DFT results

r2SCAN meta-GGA predicts that Al on In's site next to C on O's site in bixbyite In2O3 in Ia-3 (charge +2, C1 symmetry, local vibrational mode: the 4th highest of 7) (remark: the structure may be metastable in r2SCAN) has a proportion of the vibrational mode's kinetic energy localised on the aluminum of the defect of 0.45, a KE(O)/KE(mode) for O at 1.78 Å from defect Al (higher ratio of 2 such atoms) of 0.28, a fraction of the mode's kinetic energy on an O atom 1.78 Å from the defect's Al (smaller fraction of 2 such atoms) of 0.24 and an angle of the mode eigenvector to a ⟨110⟩ axis at the defect's aluminum atom of 1 deg.
r2SCAN meta-GGA gives an O atom (bonded to 1 In, 1 Ga and 2 Zn; 2.78 Å from the defect) at an O vacancy (charge 0; the missing O was bonded to 2 In, 1 Ga and 1 Zn; nearest metals Ga at 1.7 Å, Zn at 1.7 Å, In at 2.5 Å, In at 3.0 Å and Ga at 3.5 Å) in amorphous indium gallium zinc oxide with an atomic ratio of In:Ga:Zn = 5:1:3 (remark: such values missed their lab check; a learned potential made the glass) a C_Q(¹⁷O) of -2.84 MHz and an asymmetry η_Q of the quadrupole coupling tensor of 0.42.
harmonic transition-state theory on r2SCAN+rVV10//rev-vdW-DF2 predicts that the reaction CH3C(O)CHC(O)CHO* + O* → CH3C(O)CHC(O)CO* + OH* on Cu(111) (remark: the same calculation in rev-vdW-DF2 missed its lab check on barriers; the barrier may be too low, as DFT didn't follow the whole path) has a log10 of the forward reaction rate per site in s⁻¹ at unit coverages and 200 °C of 1.8, a log10 of the forward reaction rate per site in s⁻¹ at unit coverages and 300 °C of 4.1, a log10 of the forward reaction rate per site in s⁻¹ at unit coverages and 400 °C of 5.7 and a 300 °C reverse rate constant per site at unit coverages, log10(k/s⁻¹) of 2.8.
HSE06 (relaxed in HSE06) gives one N atom replacing one O atom in amorphous In-Ga oxide (In:Ga atomic ratio 1:2) (in place of an O atom that was bonded to two Ga (1.89, 2.10 Å) and two In (2.21, 2.24 Å)) (remark: a learned potential made the glass; not checked against measurements, and a related check on crystals missed; one site in one model) an effective U parameter (correlation energy) of -0.55 eV.
PBE0-D3(BJ)/SMD//B3LYP-D4 gives the aqueous oxidation of the Ge-Si bond of GeH-Si at a corner of a ten-atom cage cut from silicon and capped with H, as on a (111) face, with Si elsewhere (a cluster model of SiGe) by H2O2 (explicit solvation by 3 further H2O, 1 mol/L etchant, a pathway other than the lowest identified, oxidation proceeding in one step) (remark: this method missed its lab check; ωB97M-V's barriers for Ge and SiGe are far above those from measured etch rates) a ΔG‡ at 25 °C (maximum rise in G from the reactants or any prior minimum) of 120.0 kJ/mol.
scalar-relativistic PBE0 predicts that a free pair of neutral potassium and niobium atoms (lowest-lying state found, measured from the free-atom dissociation limit) (remark: not checked against measurements) has an E_int at R = 0.6 Å of 817.4 eV, an E_int at R = 0.7 Å of 503.0 eV, an E_int at R = 0.8 Å of 316.5 eV, an E_int at R = 0.9 Å of 198.5 eV, an E_int at R = 1 Å of 128.4 eV and an E_int at R = 1.1 Å of 85.43 eV.
r2SCAN meta-GGA predicts that an O atom (bonded to 1 In and 3 Zn at 1.92 to 2.27 Å) in amorphous indium gallium zinc oxide with an atomic ratio of In:Ga:Zn = 2:1:3 (defect-free quenched configuration #1) (remark: such values missed their lab check; a learned potential made the glass) has a C_Q(¹⁷O) of -1.58 MHz and an asymmetry η_Q of the quadrupole coupling tensor of 0.70.
HSE06 on r2SCAN geometries gives an O atom (neighbours Ga at 1.86 Å (which has 4 O), Zn at 2.06 Å (5 O), Zn at 2.07 Å (4 O), Zn at 2.08 Å (4 O); 2.87 Å from the defect) at an O vacancy (charge +1; the missing O was bonded to 3 Zn; nearest metals Zn at 1.9 Å, Zn at 1.9 Å, Zn at 2.5 Å, Zn at 3.0 Å and Zn at 3.0 Å) in amorphous indium gallium zinc oxide with an atomic ratio of In:Ga:Zn = 1:1:4 (remark: not checked against measurements; a learned potential made the glass; it may ionize in a larger cell; this form is never the stable one in HSE06) an oxygen-17 isotropic hyperfine coupling (HFC) of -47.3 MHz, a principal ¹⁷O hyperfine coupling constant of smallest magnitude of -41.2 MHz, an oxygen-17 principal hyperfine parameter A of intermediate magnitude of -41.2 MHz and a ¹⁷O hyperfine coupling A_zz (largest-magnitude principal value) of -59.6 MHz.